DFT results

Within DFT-HSE06, hexagonal GaInO₃ (space group P6₃/mmc, #194) (at 3 GPa) is found to have a computed Eg of 3.43 eV. Experimentally, GaInO3 (β-Ga2O3 type, C2/m) at ambient pressure has a band gap of 3.3 eV (approximate). tetragonal In₃CuSr (space group I4mm, #107) was studied in HSEsol, where its computed Eg equals 0.00 eV. Within DFT-HSE06, PtAu5 (space group C2/m) (at 12 GPa) is found to have a computed Eg of 0.00 eV. LiZrPdGa (space group F-43m) (on the lattice of LiZrPdAl) was studied in DFT-r2SCAN, where its computed Eg equals 0.95 eV. corundum-type Mn₂O₃ (space group R3̄c, #167) was studied in DFT-HSE06, where its computed Eg equals 0.00 eV. When Mn2O3 (ζ, perovskite, P-1) is measured, the band gap is 0.45 eV (direct). Cd3Zn2Se3STe (space group Cm) (+2% uniaxial strain along [010]) was studied in DFT (LDA), where its computed Eg equals 0.26 eV. Na3Au2I (space group P4/mmm) was studied in N12-SX, where its computed Eg equals 0.00 eV. Within r²SCAN+D3(BJ), Ba2MgS2Cl2 (space group I4/mmm) is found to have a computed Eg of 3.04 eV. tetragonal Tl₂SCl₄IBr (space group I4mm, #107) (on the lattice of Cs2SCl4IBr) was studied in DD-r²SCANH, where its computed Eg equals 3.11 eV. Within r²SCAN0, In3AlPAs3 (space group R3m) is found to have a computed Eg of 2.04 eV. Within HISS, orthorhombic PtMo (space group Pmma, #51) (+2.4% shear strain between [010] and [001]) is found to have a computed Eg of 0.00 eV. La2AuCu (space group Fm-3m) was studied in DFT-HSE06, where its computed Eg equals 0.00 eV.